Computed values

With r²SCAN+rVV10, we obtain for 1T-ZrTe2 in P-3m1, no. 164 a mean Bader charge (Zr) of 1.76 e and a mean Bader charge (Te) of -0.88 e.
With r²SCAN+rVV10, we obtain for Cs2 K1 Np2 S7 in I4/mmm, no. 139 a mean Bader charge (Cs) of 0.82 e, a mean Bader charge (K) of 0.87 e, a mean Bader charge (Np) of 2.00 e and a mean Bader charge (S) of -0.93 e.
With DFT (r2SCAN), we obtain for Au6 Li5 Mg1 in P2/m, no. 10 a mean Bader charge (Li) of 0.86 e, a mean Bader charge (Mg) of 1.62 e and a mean Bader charge (Au) of -0.99 e.
Calculations on Ca1 Ga6 Sc5 in C2/m, no. 12 with DFT (r2SCAN) yield a mean Bader charge (Ca) of 1.24 e, a mean Bader charge (Sc) of 1.38 e and a mean Bader charge (Ga) of -1.36 e.
Calculations on Br6 Cs1 La1 Rb2 in P21/c, no. 14 with r²SCAN+rVV10 yield a mean Bader charge (Cs) of 0.85 e, a mean Bader charge (Rb) of 0.86 e, a mean Bader charge (La) of 2.02 e and a mean Bader charge (Br) of -0.76 e.
With DFT (r2SCAN), we obtain for Al4 Au3 Ca2 Mg1 in P-4m2, no. 115 a mean Bader charge (Ca) of 1.41 e, a mean Bader charge (Mg) of 1.46 e, a mean Bader charge (Au) of -2.79 e and a mean Bader charge (Al) of 1.02 e.
Calculations on Eu1 Np1 P2 in R-3m, no. 166 with DFT (r2SCAN) yield a mean Bader charge (Eu) of 1.50 e, a mean Bader charge (Np) of 1.70 e and a mean Bader charge (P) of -1.60 e.
Calculations on Cu2 F8 Tl1 Y1 in I422, no. 97 with r²SCAN+U yield a mean Bader charge (Tl) of 0.91 e, a mean Bader charge (Y) of 2.43 e, a mean Bader charge (Cu) of 1.41 e and a mean Bader charge (F) of -0.77 e.
Calculations on Ag1 Rh4 Te8 in F-43m, no. 216 with r²SCAN+rVV10 yield a mean Bader charge (Ag) of 0.03 e, a mean Bader charge (Rh) of -0.20 e and a mean Bader charge (Te) of 0.09 e.
Calculations on Hf1 Pr3 S8 Tl3 in R-3m, no. 166 with r²SCAN+rVV10 yield a mean Bader charge (Tl) of 0.64 e, a mean Bader charge (Pr) of 1.95 e, a mean Bader charge (Hf) of 2.27 e and a mean Bader charge (S) of -1.25 e.
With DFT (r2SCAN), we obtain for F12 Hg3 Na4 Sr1 in Im-3, no. 204 a mean Bader charge (Na) of 0.89 e, a mean Bader charge (Sr) of 1.76 e, a mean Bader charge (Hg) of 1.27 e and a mean Bader charge (F) of -0.76 e.
Calculations on Dy1 Rb2 Se4 Y1 in P2/m, no. 10 with r²SCAN+rVV10 yield a mean Bader charge (Rb) of 0.79 e, a mean Bader charge (Dy) of 1.90 e, a mean Bader charge (Y) of 1.98 e and a mean Bader charge (Se) of -1.36 e.
Calculations on Ti2 Zn1 Zr1 in P4/mmm, no. 123 with DFT (r2SCAN) yield a mean Bader charge (Zr) of 0.53 e, a mean Bader charge (Ti) of 0.50 e and a mean Bader charge (Zn) of -1.53 e.
Calculations on In1 Pt1 Zn1 in F-43m, no. 216 with DFT (r2SCAN) yield a mean Bader charge (Pt) of -1.24 e, a mean Bader charge (Zn) of 0.47 e and a mean Bader charge (In) of 0.77 e.
Calculations on Hf1 N3 Ti2 in Immm, no. 71 with DFT (r2SCAN) yield a mean Bader charge (Hf) of 2.16 e, a mean Bader charge (Ti) of 1.78 e and a mean Bader charge (N) of -1.91 e.
Calculations on Co1 Mo1 Si1 in P21/m, no. 11 with DFT (r2SCAN) yield a mean Bader charge (Mo) of 0.60 e, a mean Bader charge (Co) of -0.45 e and a mean Bader charge (Si) of -0.15 e.